First-principles data

According to ωB97X-D3(BJ), gaseous CoCl2(PMe3)⁻ (triplet, anion of: dichloro(trimethylphosphine)cobalt) has a shortest Co-Cl distance (center to ligand) of 2.257 Å, a longest Co-Cl distance (center to ligand) of 2.305 Å, a Co-P distance of 2.202 Å, a Cl-Co-Cl angle of 143 degrees, a smallest Cl-Co-P angle of 97 degrees and a largest Cl-Co-P angle of 120 degrees. At the PBE0-D3(BJ) level, gaseous CoCl2(PMe3) (remark: a ground state's spin is unsure) shows a shortest Co-Cl distance (centre to ligand) of 2.146 Å, a longest Co-Cl distance (centre to ligand) of 2.162 Å, a Co-P distance (centre to ligand) of 2.354 Å, an intrinsic atomic orbital charge on the central Co of 1.08 e and a Bader charge on the central Co of 1.04 e. At the ωB97X-D3(BJ) level, gaseous CoCl2(NCMe)⁻ (triplet, in loosely held pieces, anion of: (acetonitrile)dichlorocobalt) shows a shortest Co-Cl distance of 2.175 Å and a Co-N distance of 5.939 Å.